formula; space group; functional; minimum optical phonon frequency ω_min at the Γ point (imaginary modes negative) [cm-1]
Zr₂TaC₂; C2/c; DFT-PBEsol; 125.7